Calculated properties

r2SCAN+rVV10 run on CsCu3O2 (space group P21/m) finished: net moment = 0.0 μB/atom
r2SCAN meta-GGA run on NiGaSb (space group #166) finished: net moment = 0.0 μB/atom
r2SCAN+rVV10 run on KTa3SnSb4 (space group #191) finished: net moment = 0.0 μB/atom
r2SCAN meta-GGA run on PaSn2O4Cl (space group #123) finished: net moment = 0.0 μB/atom
r2SCAN meta-GGA run on La3CuBeS6 (space group P63) finished: net moment = 0.0 μB/atom
HSE06+D3 run on Ba2ScO3I (space group P4/nmm) finished: net moment = 0.0 μB/atom
r2SCAN+rVV10 run on Ba2ZnN2 (space group #139) finished: net moment = 0.0 μB/atom
r2SCAN meta-GGA run on Ba2MgB6O12 (space group #148) finished: net moment = 0.0 μB/atom